Calculated properties

r2SCAN+rVV10 predicts that triclinic Nb2S9 in P-1 (T = 600 K) has a frequency below which phonons contribute 50% of κL in 100 nm grains of 43 cm-1 and a frequency below which phonons contribute 90% of κL in 100 nm grains of 115 cm-1.
HSE06+SOC gives As2S3 in C2/m a ni(900 K) of 4.1e+16 cm^-3.
r2SCAN+U and HSE06 predicts that V6O11 in P-1 has a high-frequency dielectric constant ε∞ of 6.82, an ionic contribution to the dielectric constant of 18.7, a refractive index (RI) of 2.61, a birefringence of 0.303, a reflectivity below the band gap of 0.199 and an αel of 27.1 Å³ per formula unit.
r2SCAN+rVV10 predicts that rhombohedral TlDyTe2 in R-3m (T = 300 K) has a κL of 1.3 W m-1 K-1, an isotopically pure lattice thermal conductivity of 1.3 W m-1 K-1, a lattice thermal conductivity at a grain size of 100 nm of 1.0 W m-1 K-1, a thermal diffusivity due to phonons of 1.1 mm²/s, a volumetric specific heat at constant volume of 1.20 MJ/(m³ K) and a heat-capacity-weighted relative anharmonic linewidth (% of phonon frequency) of 3.2.
r2SCAN meta-GGA predicts that rhombohedral Sr2CuO2Cl in R-3m (T = 300 K) has a Λ_median of heat-carrying phonons of 18 nm, a median group velocity vg of the heat carriers of 2.1 km s⁻¹ and a median lifetime of heat-carrying phonons of 8.0 ps.
r2SCAN+rVV10 gives tetragonal Sr2OTe in P4/nmm a mean vibrational wavenumber of the Sr sublattice of 125 cm-1, a mean vibrational wavenumber of the O sublattice of 331 cm-1 and a mean vibrational wavenumber of the Te sublattice of 86 cm-1.
HSE06 hybrid DFT predicts that CsSeCN in Pnma has a high-frequency dielectric constant ε∞ of 2.90, a refractive index (RI) of 1.70, a birefringence of 0.161, a reflectivity below the band gap of 0.068 and an αel of 10.0 Å³ per formula unit.
HSE06+SOC gives conduction electrons in tetragonal YBi(PO4)2 in I-4m2 a S at carrier concentration 1e+18 cm⁻³ and T = 600 K of -720 μV K⁻¹, a S at carrier concentration 1e+19 cm⁻³ and T = 600 K of -522 μV K⁻¹, a S at carrier concentration 1e+20 cm⁻³ and T = 600 K of -327 μV K⁻¹ and a S at carrier concentration 1e+21 cm⁻³ and T = 600 K of -152 μV K⁻¹.